When Al1 O6 Pb2 Ta1 (space group #148) is calculated with rev-vdW-DF2, the energy of formation is -2.4 eV/atom.
We ran DFT (PBEsol) on AgZnGaSe3 (space group Cm) (+0.5% uniaxial strain along [010]) (remark: doubtful: the gap is so narrow that the bands may be crossed or inverted) and found that its computed band gap is 0.0 eV.